SrCoCuGa2 (P4/mmm) | TM | near-Fermi-level density of states (DOS, window half-width ≈ 0.2 eV) 0.435 states/eV per atom
Ba2PbTiO6 (Fm-3m) | HSE06 hybrid DFT | theoretical lowest direct band-gap energy E_dir 2.993 eV
Ag2CdGeSeTe3 (Aem2, No. 39), Cm ordering, 42% unlike pairs | DFT-LDA (remark: doubtful: it includes the strain energy of another functional's geometry) | formation energy 0.02 eV atom⁻¹
CoMgGe (P4/nmm, No. 129), fixed CoGaGe cell | r2SCAN meta-GGA | magnetic moment 0.18 Bohr magnetons per atom
Hf5CoZn4 (P4/mmm) | PBEsol+SOC | theoretical bandgap energy 0.00 eV
FePd4 (I4/m), spins up-up-down | DFT (PBEsol) | average nearest-neighbor distance 2.694 Å
La5P4S (Immm) | DFT (PBEsol) | near-Fermi-level density of states (DOS, window half-width ≈ 0.2 eV) 0.234 states/eV per atom | G_VRH 47.01 GPa | Hill-averaged Young's modulus 118.1 GPa | ν_H 0.256 | isotropic aggregate V_P 5.168 km s⁻¹ | polycrystalline transverse sound velocity 2.958 km s⁻¹
TiPtSe2Te2 (Cm, No. 8) | rev-vdW-DF2 | formation energy -0.66 eV atom⁻¹
NbGeO4 (Cmmm, No. 65), biaxially strained by -2% in the (001) plane | HSE06 hybrid DFT | near-Fermi-level density of states (DOS, window half-width ≈ 0.2 eV) 0.063 states/eV per atom
Mg2Sc6O (Fm-3m, No. 225) | MACE-MPA-0 (machine-learned potential) | isotropic aggregate V_P 6.215 km s⁻¹ | polycrystalline transverse sound velocity 3.279 km s⁻¹ | Debye temperature from elastic constants 394.9 K
MoCoGe (P6_3mc, No. 186), under 6 GPa pressure | r2SCAN meta-GGA | near-Fermi-level density of states (DOS, window half-width ≈ 0.2 eV) 0.960 states/eV per atom | relative enthalpy ΔH vs. the Pnma polymorph 89.95 meV atom⁻¹
ZnAs2Te (R3m) | rev-vdW-DF2 | theoretical lowest direct band-gap energy E_dir 0.687 eV